Simulation summary

PBE predicts that LiMnCrS4 in Imma has a net magnetization of 0.86 μB/atom.
r2SCAN gives Zr₃Cd in P6₃/mmc a shear modulus of 41 GPa and an elastic modulus of 107 GPa.
r2SCAN gives K₂CrMnP₂ in Pccm a net magnetization of 0.00 μB/atom.
PBE predicts that Cs4BaMnTe4 in I-4 has a largest atomic magnetic moment of 4.26 Bohr magnetons, a magnetization of 0.00 T and a min(E_non-FM) − E_FM of -1 meV per magnetic atom.
r2SCAN linear response, Monte Carlo predicts that BiOsO₄ in C2/c (transition: Néel) has a Néel point calculated by the linear-response method of 411 K.
r2SCAN gives LuPaIr₂ in Cm a net magnetization of 0.00 μB/atom.
r2SCAN gives La₂Ru₂Rh₃B₄ in Fmmm a net magnetization of 0.00 μB/atom.
r2SCAN+rVV10 gives Cs2BaSrSb2 in P4/nmm a net magnetization of 0.00 μB/atom.